Relaxed structures from a DFT study of these cases:
- an O vacancy with added N near the interface of amorphous HfO2 on amorphous Al2O3
- an O vacancy near the interface of amorphous HfO2 on amorphous Al2O3

They can include metastable forms and reference structures, such as a clean host or a free molecule. Learned potentials proposed many of the starting structures, and made any amorphous part.

A periodic cell (Al52Hf40NO157, charge +2, net moment 1 μB), relaxed in r2SCAN:
250
Lattice="11 0 0 0 11 0 0 0 23.3476" pbc="T T T"
Al 3.313 7.168 0.03
O 0.757 4.522 0.15
Hf 0.063 6.561 0.238
Hf 1.197 9.499 0.335
O 2.429 0.172 0.549
Hf 4.701 2.315 0.452
O 9.676 3.1 0.513
O 3.764 5.463 0.546
O 7.105 7.258 0.649
Hf 8.178 1.859 0.815
Hf 4.513 10.004 0.969
O 10.059 8.244 1.144
Hf 8.068 8.942 1.069
O 1.741 7.609 1.194
O 4.417 7.841 1.342
O 8.583 10.993 1.479
O 7.498 4.994 1.6
O 0.973 1.941 1.67
Hf 5.389 5.842 1.829
O 6.315 9.822 1.788
O 4.426 1.168 2.025
O 5.083 3.776 1.966
O 10.21 5.677 2.036
Hf 0.055 3.77 2.127
O 0.908 9.846 2.367
Hf 2.335 0.721 2.737
O 7.093 1.793 2.682
O 3.467 9.953 2.686
O 1.672 4.415 2.966
Hf 2.916 8.027 3.088
Hf 10.694 8.289 3.121
O 8.445 9.038 3.157
Hf 8.446 5.295 3.341
Hf 7.374 10.882 3.326
O 3.95 6.324 3.368
O 9.527 3.496 3.523
O 6.599 6.495 3.492
Hf 5.262 2.639 3.667
O 1.218 7.138 3.72
O 3.439 1.837 4.116
O 9.432 6.998 4.194
O 7.057 4.013 4.341
O 1.21 0.871 4.408
O 8.908 0.545 4.511
Hf 2.559 5.179 4.508
O 4.462 4.248 4.576
Hf 7.466 7.985 4.732
O 6.338 9.783 4.726
Hf 8.346 2.515 5.014
O 3.198 8.501 5.017
O 10.787 9.143 4.963
O 6.399 1.637 5.245
Hf 10.726 0.106 5.44
O 1.842 3.547 5.5
Hf 5.718 5.596 5.504
O 7.754 6.078 5.688
O 5.726 7.6 5.855
Hf 2.571 1.643 6.032
Hf 4.628 9.33 6.031
O 4.14 0.297 6.098
O 10.084 5.154 6.094
O 1.389 6.105 6.065
Hf 10.55 7.237 6.082
O 10.249 2.072 6.151
O 8.551 8.665 6.24
O 3.845 5.686 6.638
O 1.377 0.054 6.803
O 4.226 2.821 6.841
O 8.135 3.213 6.882
Hf 0.68 4.222 6.974
Hf 5.59 1.333 7.243
O 6.279 5.018 7.401
Hf 8.386 5.157 7.393
O 0.918 8.237 7.352
O 9.864 10.687 7.405
Hf 7.877 9.922 7.58
O 7.668 0.921 7.679
Hf 2.586 7.002 7.654
O 5.84 10.201 7.688
O 1.581 2.504 7.817
O 9.563 6.957 7.842
O 3.69 8.742 7.886
Hf 9.434 1.828 8.043
Hf 4.617 4.226 8.231
O 10.112 3.857 8.324
Hf 0.63 9.999 8.335
O 1.478 5.423 8.461
O 3.83 0.916 8.646
O 5.819 2.703 8.944
O 4.057 5.986 9.281
O 10.985 0.87 9.372
O 8.351 9.325 9.364
Hf 4.28 10.099 9.439
O 8.335 5.503 9.502
Hf 2.148 1.73 9.613
O 3.191 3.579 9.656
O 2.086 10.433 9.729
Hf 9.395 7.463 9.815
O 10.974 8.745 9.902
O 8.97 2.319 10.031
O 5.75 8.561 9.981
O 2.251 7.357 10.107
Hf 9.656 4.228 10.244
Hf 2.215 5.258 10.32
O 5.827 0.1 10.431
O 0.769 3.796 10.601
Hf 4.439 7.331 10.799
Hf 5.428 2.177 10.906
O 10.492 6.114 10.926
Hf 7.179 9.707 11.065
O 3.575 1.482 11.233
O 3.615 9.133 11.249
Hf 10.143 0.896 11.287
Hf 1.495 9.016 11.345
O 8.264 7.86 11.417
O 5.16 4.004 11.517
O 1.138 1.546 11.717
O 8.275 0.283 11.768
O 3.325 5.953 12.109
O 5.899 6.692 12.136
O 10.931 10.165 12.081
Al 0.918 3.289 12.318
O 9.214 3.955 12.323
N 10.052 2.861 12.405
O 6.472 1.948 12.691
Al 10.643 6.283 12.69
Al 2.688 1.237 12.771
Al 5.221 5.184 12.758
O 0.976 7.532 12.797
Al 7.411 7.333 12.919
O 6.858 9.133 12.988
O 0.804 4.962 13.057
O 2.092 10.428 13.196
Al 8.065 1.273 13.374
O 2.305 2.996 13.388
O 8.95 6.251 13.422
Al 2.428 6.689 13.533
O 4.184 0.655 13.672
O 9.831 0.783 13.666
O 6.628 4.566 13.833
Al 0.322 10.682 13.861
O 3.46 8.107 13.982
Al 8.373 4.504 14.06
Al 5.618 1.489 14.185
Al 3.554 9.983 14.254
O 8.567 2.746 14.415
O 4.551 5.645 14.411
O 6.997 0.409 14.587
Al 1.609 4.126 14.729
O 6.736 7.32 14.728
Al 6.808 9.639 14.687
O 0.907 1.217 14.844
Al 10.239 2.127 14.928
Al 4.854 7.452 14.956
O 2.07 5.858 15.086
O 5.117 9.428 15.238
O 10.817 9.646 15.2
O 10.854 3.863 15.259
Al 5.572 4.472 15.269
O 5.304 2.696 15.482
O 8.219 9.156 15.649
O 8.434 5.197 15.803
O 3.069 10.787 15.786
Al 8.206 7.301 15.892
Al 2.201 1.331 16.049
O 2.42 3.185 16.016
O 10.005 7.068 16.131
O 9.732 1.202 16.353
Al 10.289 5.207 16.425
Al 9.316 10.403 16.383
Al 0.076 8.45 16.49
O 4.28 7.188 16.616
Al 2.384 6.276 16.836
O 5.916 4.881 16.955
Al 4.307 10.27 17.024
O 1.646 7.923 17.153
Al 5.582 2.294 17.263
O 0.783 5.504 17.326
O 7.301 2.843 17.422
Al 7.705 4.681 17.397
O 5.388 0.606 17.499
O 7.371 7.115 17.473
O 8.04 0.001 17.617
Al 8.594 1.665 17.594
O 10.359 9.665 17.635
O 2.554 1.526 17.749
Al 2.587 3.363 17.806
Al 5.605 7.534 17.762
O 9.614 4.408 17.929
O 3.232 5.134 17.945
O 5.495 9.243 17.93
O 2.95 10.061 18.22
O 4.465 3.118 18.444
Al 4.943 4.933 18.512
Al 6.753 10.325 18.607
Al 2.105 8.651 18.707
O 1.181 3.517 18.928
Al 0.213 5.032 19.009
O 7.657 5.142 19.129
O 9.193 2.072 19.173
O 5.334 6.566 19.174
Al 10.691 10.369 19.239
Al 2.693 0.501 19.272
Al 7.994 7.026 19.282
O 0.859 0.634 19.534
O 9.71 6.97 19.506
O 7.561 8.912 19.454
Al 8.849 3.857 19.63
O 0.693 9.003 19.704
O 3.078 7.918 19.945
O 1.122 6.271 19.951
O 6.699 0.451 20.095
Al 0.989 2.298 20.197
O 2.748 1.996 20.301
O 5.362 4.441 20.303
Al 3.977 3.209 20.434
O 9.453 10.778 20.399
Al 8.274 1.279 20.539
O 10.309 4.264 20.545
Al 0.003 7.57 20.465
O 3.794 10.653 20.545
Al 2.697 6.317 20.784
O 7.86 3.051 20.887
Al 5.741 6.118 20.998
O 7.264 7.037 21.012
O 2.982 4.541 21.135
Al 7.241 8.786 21.177
Al 3.989 8.896 21.151
Al 5.294 0.325 21.276
O 5.079 2.26 21.454
O 5.659 9.405 21.586
Al 6.403 3.508 21.662
O 4.333 6.981 21.731
O 0.476 2.419 21.909
Al 9.554 10.64 22.145
O 0.088 8.106 22.18
O 8.489 1.025 22.324
Al 10.391 3.885 22.346
O 6.411 5.123 22.424
O 1.947 6.362 22.435
O 8.391 9.323 22.431
O 9.455 5.558 22.726
O 3.112 8.976 22.788
Al 2.514 4.576 22.914
O 0.091 10.969 22.9
O 5.179 0.422 23.057
O 2.828 2.811 23.242
Al 1.349 1.559 23.279
O 6.636 2.752 23.325
Al 7.794 5.749 23.337

A periodic cell (Al52Hf40NO157, charge +2, net moment 1 μB), relaxed in r2SCAN:
250
Lattice="11 0 0 0 11 0 0 0 23.3476" pbc="T T T"
Al 3.309 7.174 0.033
O 0.754 4.526 0.149
Hf 0.062 6.566 0.233
Hf 1.192 9.505 0.342
Hf 4.696 2.317 0.45
O 9.672 3.106 0.519
O 3.763 5.466 0.543
O 2.427 0.175 0.551
O 7.108 7.261 0.652
Hf 8.176 1.861 0.817
Hf 4.518 10.007 0.974
O 10.067 8.249 1.142
Hf 8.076 8.946 1.077
O 1.738 7.613 1.199
O 4.419 7.841 1.341
O 8.585 10.992 1.476
O 7.504 4.993 1.6
O 0.971 1.94 1.672
Hf 5.395 5.836 1.821
O 6.318 9.822 1.795
O 4.431 1.163 2.021
O 5.087 3.772 1.959
O 10.222 5.688 2.038
Hf 0.066 3.773 2.124
O 0.909 9.847 2.371
Hf 2.338 0.716 2.734
O 7.102 1.791 2.677
O 3.472 9.949 2.693
O 1.686 4.404 2.964
Hf 2.938 8.017 3.092
Hf 10.721 8.259 3.116
O 8.453 9.033 3.159
Hf 8.456 5.291 3.344
Hf 7.379 10.88 3.337
O 3.972 6.313 3.361
O 9.542 3.498 3.522
O 6.611 6.49 3.493
Hf 5.271 2.628 3.662
O 1.248 7.116 3.713
O 3.448 1.828 4.111
O 9.452 6.988 4.193
O 7.069 4.001 4.336
O 1.23 0.845 4.414
O 8.933 0.531 4.496
Hf 2.575 5.169 4.508
O 4.48 4.239 4.565
Hf 7.489 7.975 4.733
O 6.356 9.768 4.735
Hf 8.367 2.499 5
O 3.22 8.461 5.03
O 10.811 9.115 4.958
O 6.418 1.608 5.213
Hf 10.743 0.075 5.437
O 1.861 3.536 5.501
Hf 5.75 5.587 5.476
O 7.788 6.058 5.677
O 5.76 7.587 5.866
Hf 2.583 1.62 6.026
Hf 4.648 9.307 6.038
O 4.152 0.269 6.09
O 10.282 2.055 6.122
O 10.101 5.14 6.116
O 1.398 6.089 6.056
Hf 10.543 7.221 6.096
O 8.582 8.645 6.241
O 3.868 5.672 6.607
O 1.391 0.022 6.809
O 4.25 2.789 6.801
O 8.165 3.189 6.869
Hf 0.698 4.202 6.978
Hf 5.613 1.302 7.223
O 6.313 5.007 7.374
Hf 8.408 5.13 7.412
O 0.925 8.208 7.353
O 9.883 10.657 7.408
O 7.689 0.877 7.607
Hf 2.606 6.989 7.622
Hf 7.893 9.881 7.594
O 5.854 10.177 7.693
O 1.599 2.48 7.804
O 9.559 6.943 7.862
O 3.703 8.724 7.888
Hf 9.451 1.79 8.005
Hf 4.649 4.206 8.17
O 10.129 3.831 8.348
Hf 0.647 9.967 8.343
O 1.539 5.396 8.442
O 3.85 0.902 8.644
O 5.862 2.688 8.888
O 4.109 5.962 9.259
O 0.03 0.834 9.372
O 8.367 9.285 9.382
Hf 4.293 10.092 9.445
O 8.359 5.453 9.524
Hf 2.145 1.712 9.605
O 3.298 3.516 9.61
O 2.102 10.401 9.736
Hf 9.396 7.4 9.848
O 8.981 2.211 9.942
O 10.995 8.682 9.917
O 5.763 8.555 9.977
O 2.288 7.322 10.11
Hf 9.676 4.136 10.283
Hf 2.325 5.212 10.279
O 5.827 0.102 10.435
O 0.914 3.752 10.524
Hf 5.364 2.21 10.844
Hf 4.46 7.325 10.781
O 10.477 6.019 10.961
Hf 7.191 9.719 11.075
O 3.551 1.456 11.229
Hf 10.158 0.86 11.283
Hf 1.505 8.979 11.35
O 3.622 9.113 11.261
O 5.127 4.036 11.488
O 8.297 7.851 11.466
O 1.134 1.521 11.723
O 8.27 0.275 11.757
O 10.122 2.947 12.064
O 3.33 5.939 12.12
O 5.892 6.684 12.14
O 10.921 10.143 12.082
N 8.719 3.184 12.166
Al 0.945 3.275 12.244
O 6.352 1.983 12.641
Al 10.67 6.233 12.706
Al 2.683 1.218 12.77
Al 5.175 5.188 12.757
O 1.002 7.474 12.806
Al 7.389 7.324 12.921
O 6.839 9.129 12.993
O 0.726 4.854 13.08
Al 8.053 1.517 13.222
O 2.072 10.435 13.215
O 2.29 2.973 13.377
O 8.956 6.072 13.36
O 9.862 0.951 13.568
Al 2.497 6.702 13.564
O 4.167 0.656 13.688
O 6.537 4.543 13.874
Al 0.291 10.736 13.852
O 3.477 8.141 13.999
Al 5.595 1.524 14.167
Al 8.26 4.562 14.169
Al 3.551 10.001 14.266
O 4.496 5.694 14.409
O 7.039 0.522 14.517
O 8.572 2.856 14.498
Al 6.822 9.773 14.641
Al 1.574 4.111 14.714
O 6.764 7.259 14.714
O 0.881 1.224 14.889
Al 10.223 2.155 14.963
Al 4.892 7.505 14.963
O 2.025 5.856 15.075
O 5.157 9.461 15.227
O 10.755 9.689 15.176
O 10.853 3.862 15.317
Al 5.465 4.49 15.296
O 5.25 2.706 15.495
O 8.167 9.195 15.643
O 3.066 10.788 15.803
O 8.398 5.253 15.855
Al 8.167 7.35 15.928
O 2.42 3.196 16.008
Al 2.2 1.339 16.057
O 9.974 7.106 16.108
O 9.677 1.211 16.345
Al 10.26 5.228 16.439
Al 9.278 10.424 16.381
Al 0.054 8.488 16.462
O 4.286 7.229 16.61
Al 2.336 6.291 16.824
O 5.878 4.897 16.967
O 1.626 7.952 17.128
Al 4.29 10.292 17.052
Al 5.547 2.312 17.271
O 0.744 5.546 17.341
O 7.264 2.86 17.433
Al 7.665 4.69 17.418
O 5.368 0.627 17.516
O 7.337 7.157 17.5
O 8.011 0.011 17.627
Al 8.554 1.678 17.598
O 10.337 9.687 17.621
O 2.542 1.542 17.755
Al 2.567 3.379 17.802
Al 5.575 7.561 17.787
O 9.59 4.418 17.941
O 3.205 5.157 17.92
O 5.465 9.267 17.97
O 2.922 10.078 18.232
O 4.431 3.141 18.454
Al 4.906 4.954 18.521
Al 6.74 10.335 18.631
Al 2.08 8.662 18.701
O 1.165 3.538 18.924
Al 0.189 5.051 19.019
O 7.636 5.16 19.141
O 9.17 2.082 19.17
O 5.298 6.579 19.187
Al 10.672 10.387 19.23
Al 2.67 0.516 19.283
Al 7.979 7.042 19.296
O 0.836 0.653 19.53
O 9.697 6.967 19.509
O 7.556 8.927 19.472
Al 8.834 3.868 19.633
O 0.665 9.014 19.69
O 3.053 7.935 19.947
O 1.108 6.284 19.959
O 6.686 0.464 20.107
Al 0.967 2.319 20.196
O 2.725 2.009 20.309
O 5.348 4.45 20.309
Al 3.959 3.217 20.438
O 9.44 10.789 20.398
Al 8.263 1.289 20.544
O 10.299 4.262 20.548
Al 10.988 7.584 20.465
O 3.777 10.667 20.552
Al 2.682 6.332 20.789
O 7.848 3.062 20.89
Al 5.726 6.125 21.006
O 7.247 7.046 21.019
O 2.966 4.553 21.132
Al 7.228 8.795 21.193
Al 3.971 8.909 21.153
Al 5.28 0.334 21.28
O 5.063 2.268 21.457
O 5.642 9.412 21.587
Al 6.39 3.515 21.667
O 4.317 6.991 21.73
O 0.465 2.425 21.913
Al 9.551 10.647 22.145
O 0.082 8.114 22.176
O 8.489 1.034 22.325
Al 10.383 3.888 22.352
O 6.399 5.13 22.433
O 1.939 6.369 22.441
O 8.386 9.331 22.435
O 9.451 5.561 22.724
O 3.104 8.982 22.793
Al 2.509 4.581 22.914
O 0.09 10.974 22.896
O 5.179 0.425 23.059
O 2.822 2.815 23.241
Al 1.344 1.56 23.278
O 6.632 2.752 23.323
Al 7.792 5.753 23.339

A periodic cell (Al52Hf40NO157, charge +1), relaxed in r2SCAN:
250
Lattice="11 0 0 0 11 0 0 0 23.3476" pbc="T T T"
Al 3.325 7.162 0.014
O 0.766 4.516 0.151
Hf 0.074 6.557 0.232
Hf 1.205 9.489 0.337
Hf 4.711 2.312 0.446
O 2.436 0.163 0.548
O 9.681 3.095 0.519
O 3.78 5.455 0.531
O 7.125 7.253 0.655
Hf 8.183 1.852 0.805
Hf 4.532 9.995 0.961
O 10.085 8.243 1.146
Hf 8.088 8.939 1.07
O 1.762 7.596 1.176
O 4.434 7.836 1.324
O 8.603 10.987 1.475
O 7.507 4.982 1.592
O 0.985 1.932 1.675
Hf 5.391 5.833 1.833
O 6.334 9.82 1.785
O 4.434 1.164 2.016
O 5.096 3.77 1.958
O 10.223 5.673 2.034
Hf 0.078 3.766 2.132
O 0.939 9.817 2.373
Hf 2.358 0.715 2.738
O 7.095 1.781 2.657
O 3.495 9.95 2.682
O 1.688 4.406 2.977
Hf 2.928 8.024 3.072
Hf 10.713 8.26 3.135
O 8.461 9.022 3.158
Hf 8.461 5.28 3.329
O 3.956 6.317 3.338
Hf 7.397 10.882 3.334
O 9.556 3.496 3.536
O 6.623 6.475 3.504
Hf 5.28 2.637 3.668
O 1.245 7.114 3.694
O 3.454 1.847 4.106
O 9.449 6.968 4.205
O 7.091 4.005 4.349
O 1.24 0.851 4.414
O 8.941 0.545 4.498
Hf 2.58 5.187 4.522
O 4.5 4.262 4.561
Hf 7.487 7.964 4.736
O 6.372 9.767 4.728
Hf 8.376 2.511 5.035
O 3.213 8.481 5.003
O 10.809 9.124 4.964
O 6.431 1.619 5.215
Hf 10.752 0.089 5.448
O 1.865 3.545 5.502
Hf 5.76 5.584 5.531
O 7.78 6.072 5.744
O 5.745 7.59 5.848
Hf 2.592 1.628 6.038
Hf 4.64 9.319 6.023
O 4.158 0.281 6.061
O 1.385 6.105 6.056
Hf 10.51 7.231 6.135
O 10.268 2.065 6.154
O 10.086 5.154 6.178
O 8.595 8.641 6.234
O 3.861 5.684 6.607
O 1.383 0.035 6.813
O 4.263 2.812 6.797
O 8.154 3.209 6.901
Hf 0.7 4.202 6.984
Hf 5.609 1.314 7.237
O 6.301 5.035 7.448
O 0.899 8.22 7.372
O 9.871 10.672 7.396
Hf 8.4 5.135 7.487
O 7.68 0.887 7.629
Hf 2.593 7 7.646
Hf 7.893 9.886 7.58
O 5.854 10.181 7.661
O 1.627 2.49 7.799
O 9.521 6.959 7.904
O 3.697 8.743 7.868
Hf 9.436 1.798 8.051
Hf 4.618 4.21 8.209
O 10.157 3.808 8.381
O 1.542 5.388 8.435
Hf 0.62 9.992 8.364
O 3.849 0.915 8.594
O 5.848 2.694 8.9
O 4.068 5.985 9.242
O 10.972 0.874 9.374
O 8.39 9.297 9.352
Hf 4.287 10.118 9.421
Hf 2.162 1.759 9.621
O 8.428 5.424 9.621
O 3.295 3.569 9.67
O 2.097 10.442 9.71
Hf 9.424 7.38 9.891
O 5.761 8.582 9.944
O 10.99 8.713 9.925
O 8.894 2.271 9.994
O 2.286 7.364 10.069
Hf 9.775 4.083 10.333
Hf 2.232 5.253 10.319
O 5.87 0.125 10.354
O 0.944 3.646 10.451
Hf 4.44 7.348 10.742
O 10.738 6.011 10.822
Hf 5.458 2.197 10.874
Hf 7.198 9.736 11.017
O 3.635 1.446 11.204
O 3.627 9.149 11.228
Hf 10.16 0.958 11.322
Hf 1.508 9.025 11.349
O 8.226 7.855 11.413
O 5.242 4.015 11.515
O 8.285 0.291 11.749
O 1.22 1.45 11.654
O 10.171 2.972 12.094
O 3.409 5.955 12.062
O 5.868 6.726 12.119
O 10.935 10.168 12.069
Al 0.953 3.186 12.211
Al 10.906 6.168 12.6
Al 2.729 1.172 12.73
O 6.454 1.922 12.683
Al 5.214 5.215 12.741
O 1.101 7.491 12.754
O 1.078 4.872 12.893
Al 7.252 7.503 12.91
O 6.748 9.246 12.949
O 2.081 10.415 13.205
Al 8.044 1.232 13.352
O 2.284 2.852 13.39
N 9.324 5.728 13.355
Al 2.534 6.632 13.533
O 9.845 0.813 13.598
O 4.193 0.615 13.662
O 6.569 4.604 13.893
O 8.639 6.95 13.883
Al 0.298 10.673 13.86
O 3.436 8.129 14.002
Al 5.61 1.467 14.183
Al 8.301 4.44 14.182
O 8.564 2.73 14.294
Al 3.516 10.002 14.285
O 4.462 5.66 14.389
O 6.986 0.394 14.599
Al 1.623 4.071 14.676
Al 6.729 9.603 14.718
O 6.514 7.521 14.782
O 0.848 1.189 14.887
Al 10.223 2.12 14.885
Al 4.754 7.49 15.013
O 2.024 5.831 15.068
O 10.879 3.822 15.223
O 10.781 9.629 15.186
Al 5.466 4.471 15.278
O 5.027 9.523 15.314
O 5.276 2.682 15.483
O 8.184 9.17 15.648
Al 8.23 7.29 15.736
O 8.408 5.147 15.842
O 3.01 10.814 15.799
O 2.436 3.184 16.005
Al 2.158 1.341 16.055
O 9.995 7.045 16.209
O 9.639 1.217 16.297
Al 10.279 5.194 16.395
Al 9.27 10.408 16.37
Al 0.037 8.445 16.489
O 4.213 7.184 16.654
Al 2.338 6.261 16.828
O 5.851 4.886 16.953
Al 4.295 10.271 17
O 1.61 7.912 17.15
Al 5.558 2.297 17.272
O 0.776 5.458 17.315
O 7.266 2.871 17.44
Al 7.651 4.753 17.417
O 7.378 7.056 17.415
O 5.36 0.61 17.532
O 8.011 0.013 17.622
Al 8.554 1.679 17.58
O 10.34 9.694 17.62
Al 5.619 7.518 17.729
O 2.512 1.536 17.758
Al 2.553 3.37 17.803
O 9.611 4.417 17.945
O 5.487 9.229 17.913
O 3.197 5.135 17.958
O 2.944 10.056 18.214
O 4.433 3.119 18.452
Al 4.901 4.94 18.517
Al 6.727 10.323 18.595
Al 2.098 8.644 18.69
O 1.166 3.511 18.946
Al 0.186 5.021 18.997
O 9.188 2.058 19.154
O 7.644 5.15 19.155
O 5.337 6.569 19.16
Al 10.681 10.367 19.226
Al 2.683 0.494 19.265
Al 7.992 7.033 19.255
O 7.549 8.905 19.43
O 0.85 0.624 19.548
O 9.701 6.975 19.513
Al 8.839 3.847 19.612
O 0.683 8.997 19.685
O 1.106 6.256 19.946
O 3.061 7.909 19.94
O 6.694 0.433 20.098
Al 0.985 2.287 20.205
O 2.741 1.978 20.313
O 5.345 4.443 20.298
Al 3.966 3.197 20.422
O 9.445 10.764 20.394
Al 8.27 1.266 20.522
Al 0.001 7.567 20.457
O 3.792 10.642 20.537
O 10.289 4.246 20.553
Al 2.685 6.304 20.768
O 7.839 3.031 20.856
Al 5.752 6.119 20.979
O 7.267 7.046 21.003
O 2.971 4.528 21.127
Al 3.988 8.885 21.138
Al 7.245 8.791 21.161
Al 5.289 0.317 21.269
O 5.074 2.255 21.446
Al 6.397 3.505 21.646
O 5.657 9.397 21.582
O 4.335 6.973 21.714
O 0.479 2.411 21.919
Al 9.559 10.637 22.139
O 0.096 8.099 22.173
O 8.5 1.027 22.313
Al 10.393 3.878 22.349
O 6.426 5.121 22.405
O 1.952 6.352 22.425
O 8.392 9.322 22.427
O 9.463 5.554 22.729
O 3.118 8.971 22.778
Al 2.52 4.569 22.906
O 0.096 10.959 22.901
O 5.189 0.418 23.05
O 2.834 2.805 23.244
Al 1.357 1.55 23.282
O 6.643 2.75 23.309
Al 7.8 5.745 23.33
